[r2SCAN+rVV10] clean C54-TiSi2(001) slab, C atom (in C4F3; bonded to 2 C, and to Si and Ti of the surface) of reacted hexafluorobutadiene (split into C4F3 (on Si and Ti) and 3 × F (on Ti)), adsorption density 0.64 nm⁻² (remark: the thin slab distorts; the surface is metastable, as it has a lower form; other products may be lower): shortest bond length C-C = 1.39 Å, longest bond length C-C = 1.43 Å, bond length C-Si (to the surface) = 1.88 Å, bond length C-Ti (to the surface) = 2.40 Å, height above the adsorbate-free surface's top heavy atom = 1.4 Å
[r2SCAN+rVV10] dehydrated amorphous SiO2 with strained, exposed Si sites and 1.4 free OH/nm², C atom (bonded to 3 C) of intact adsorbed benzaldehyde, adsorption density 0.69 nm⁻² (remark: one small patch, and a learned potential made the glass; the surface is metastable, as it has a lower form; at best metastable, as a reacted form is lower): shortest bond length C-C = 1.41 Å, longest bond length C-C = 1.43 Å, height above the adsorbate-free surface's top heavy atom = 0.5 Å